Simulation summary

1. the gas-phase oxidative addition Rh(acac)(CO) + H2S → RhH(acac)(SH)(CO), acac: acetylacetonate: PW6B95-D3(BJ)//ωB97X-D3(BJ) (remark: the same calculation in ωB97M-V missed its lab check on activation energies) H(TS) − H(separated reactants) at 298 K on the singlet (S = 0) surface -98.3 kJ mol⁻¹
2. gas-phase conversion of W(OH)₃Cl₂ to W(OH)₄Cl via protonolysis by H₂O with release of HCl: r²SCAN-D4//ωB97X-D3(BJ) (remark: the same calculation in ωB97M-V missed its lab check on activation energies; the saddle lies below the separated products; a structure keeps a stray imaginary mode; strong spin-orbit coupling is left out) 298 K activation enthalpy for the doublet channel measured from the separated-reactant asymptote 0.6 kJ mol⁻¹
3. the gas-phase ligand exchange SiH2I2 + AlI3 → SiHI3 + AlHI2: r²SCAN-D4//ωB97X-D3(BJ) (remark: not checked against measurements; the saddle lies below the separated products) H(TS) − H(separated reactants) at 298 K on the singlet (S = 0) surface 63.7 kJ mol⁻¹
4. gas-phase protolysis Pt(CH3)2(cod) + H2O2 → Pt(CH3)(OOH)(cod) + CH4, cod: 1,5-cyclooctadiene: r²SCAN-D4//ωB97X-D3(BJ) (remark: the same calculation in ωB97M-V missed its lab check on activation energies) H(TS) − H(separated reactants) at 298 K on the singlet (S = 0) surface 84.7 kJ mol⁻¹
5. the gas-phase addition WO2Cl2 + GeH4 → W(GeH3O)(OH)Cl2: r²SCAN-D4//ωB97X-D3(BJ) (remark: not checked against measurements; strong spin-orbit coupling is left out) H(TS) − H(separated reactants) at 298 K on the singlet (S = 0) surface 195.6 kJ mol⁻¹
6. gas-phase conversion of MoF₅ to Mo(CH₃O)F₄ via protonolysis by CH₃OH with release of HF: CCSD(T)//ωB97X-D3(BJ) (remark: the same calculation in ωB97M-V missed its lab check on activation energies; its basis overbinds saddles with such heavy atoms, so the barrier is probably too low) 298 K activation enthalpy for the doublet channel measured from the separated-reactant asymptote -30.6 kJ mol⁻¹
7. the gas-phase protolysis Al(CH3CH(CH3)O)(CH3O)(CH3) + CH3OH → Al(CH3CH(CH3)O)(CH3O)2 + CH4: PW6B95-D3(BJ)//ωB97X-D3(BJ) (remark: the same calculation in ωB97M-V missed its lab check on activation energies) H(TS) − H(separated reactants) at 298 K on the singlet (S = 0) surface -10.5 kJ mol⁻¹
8. gas-phase conversion of Pt(CH₃)₂(CO)₂ to Pt(CH₃O)(CH₃)(CO)₂ via protonolysis by CH₃OH with release of CH₄: ωB97M-V//ωB97X-D3(BJ) (remark: this method missed its lab check on activation energies) H(TS) − H(separated reactants) at 298 K on the singlet (S = 0) surface 164.8 kJ mol⁻¹
9. gas-phase abstraction Ru(acac)2(CO)2 + OH → Ru(CH3C(O)CHC(CH2)O)(acac)(CO)2 + H2O, acac: acetylacetonate: PW6B95-D3(BJ)//ωB97X-D3(BJ) (remark: the same calculation in ωB97M-V missed its lab check on activation energies) 298 K activation enthalpy for the doublet channel measured from the separated-reactant asymptote -19.1 kJ mol⁻¹
10. vapor-phase ligand metathesis of IrCl(CO)₃ with Al(C₂H₅)₃ giving Ir(C₂H₅)(CO)₃ and Al(C₂H₅)₂Cl: PBE0-D3(BJ)//ωB97X-D3(BJ) (remark: not checked against measurements) H(TS) − H(separated reactants) at 298 K on the singlet (S = 0) surface -50.5 kJ mol⁻¹
11. the gas-phase protolysis Nb(CH3O)2Cl3 + CH3OH → Nb(CH3O)3Cl2 + HCl: PBE0-D3(BJ)//ωB97X-D3(BJ) (remark: the same calculation in ωB97M-V missed its lab check on activation energies; the saddle lies below the separated products) H(TS) − H(separated reactants) at 298 K on the singlet (S = 0) surface -2.3 kJ mol⁻¹
12. gas-phase conversion of Ru(OH)F₄ to Ru(OH)₂F₃ via protonolysis by H₂O with release of HF: PW6B95-D3(BJ)//ωB97X-D3(BJ) (remark: the same calculation in ωB97M-V missed its lab check on activation energies; the saddle lies below the separated products) Δ‡H at 298 K (quartet path, vs. separated reactants) -48.2 kJ mol⁻¹
13. gas-phase conversion of HfI₄ to Hf(PH₂)I₃ via protonolysis by PH₃ with release of HI: PBE0-D3(BJ)//ωB97X-D3(BJ) (remark: the same calculation in ωB97M-V missed its lab check on activation energies; the saddle lies below the separated products) H(TS) − H(separated reactants) at 298 K on the singlet (S = 0) surface 118.5 kJ mol⁻¹
14. gas-phase conversion of WO(OH)₂F₂ to WO(OH)₃F via protonolysis by H₂O with release of HF: PW6B95-D3(BJ)//ωB97X-D3(BJ) (remark: the same calculation in ωB97M-V missed its lab check on activation energies; the saddle lies below the separated products) H(TS) − H(separated reactants) at 298 K on the singlet (S = 0) surface 1.4 kJ mol⁻¹
15. vapor-phase ligand metathesis of SiH₂(CH₃)₂ with BH₃ giving SiH₃CH₃ and BH₂CH₃: PW6B95-D3(BJ)//ωB97X-D3(BJ) (remark: not checked against measurements) H(TS) − H(separated reactants) at 298 K on the singlet (S = 0) surface 39.1 kJ mol⁻¹
16. the gas-phase ligand exchange Ru(CH3)Cp(CO)2 + AlCl3 → RuCpCl(CO)2 + Al(CH3)Cl2: PBE0-D3(BJ)//ωB97X-D3(BJ) (remark: not checked against measurements; the saddle lies below the separated products) H(TS) − H(separated reactants) at 298 K on the singlet (S = 0) surface 36.1 kJ mol⁻¹
17. vapor-phase protolysis SiI(CH₃)₂(N(CH₃)₂) + HI → SiI₂(CH₃)(N(CH₃)₂) + CH₄: ωB97M-V//ωB97X-D3(BJ) (remark: this method missed its lab check on activation energies) H(TS) − H(separated reactants) at 298 K on the singlet (S = 0) surface 164.7 kJ mol⁻¹
18. the gas-phase protolysis Ni(CH2CHCH2)Cp + HBr → NiCpBr + CH3CHCH2: PW6B95-D3(BJ)//ωB97X-D3(BJ) (remark: the same calculation in ωB97M-V missed its lab check on activation energies) H(TS) − H(separated reactants) at 298 K on the singlet (S = 0) surface 55.4 kJ mol⁻¹
19. gas-phase oxidative addition of H₂S to RhCl₃ to form RhH(SH)Cl₃: PBE0-D3(BJ)//ωB97X-D3(BJ) (remark: the same calculation in ωB97M-V missed its lab check on activation energies; a ground state's spin is unsure) enthalpic barrier at 298 K from infinitely separated reactants along the triplet reaction path -16.5 kJ mol⁻¹
20. gas-phase reaction of the precursor Rh(hfac)(CO)₂ with the co-reactant NH₃, giving RhH(hfac)(NH₂)(CO)₂ by oxidative addition, hfac: hexafluoroacetylacetonate: r²SCAN-D4//ωB97X-D3(BJ) (remark: the same calculation in ωB97M-V missed its lab check on activation energies) H(TS) − H(separated reactants) at 298 K on the singlet (S = 0) surface 139.6 kJ mol⁻¹
21. the gas-phase protolysis Si(NH2)3(OCH3) + NH3 → Si(NH2)4 + CH3OH: CCSD(T)//ωB97X-D3(BJ) (remark: the same calculation in ωB97M-V missed its lab check on activation energies) H(TS) − H(separated reactants) at 298 K on the singlet (S = 0) surface 116.4 kJ mol⁻¹
22. the gas-phase ligand exchange SiHF3 + AlH3 → SiH2F2 + AlH2F: PW6B95-D3(BJ)//ωB97X-D3(BJ) (remark: not checked against measurements) H(TS) − H(separated reactants) at 298 K on the singlet (S = 0) surface -8.5 kJ mol⁻¹
23. vapor-phase ligand metathesis of TaH₃F₂ with SiH₄ giving TaH₄F and SiH₃F: ωB97M-V//ωB97X-D3(BJ) (remark: not checked against measurements; the saddle lies below the separated products) H(TS) − H(separated reactants) at 298 K on the singlet (S = 0) surface 94.6 kJ mol⁻¹
24. vapor-phase ligand metathesis of SiH₃Br with AlH₃ giving SiH₄ and AlH₂Br: ωB97M-V//ωB97X-D3(BJ) (remark: not checked against measurements) H(TS) − H(separated reactants) at 298 K on the singlet (S = 0) surface 2.3 kJ mol⁻¹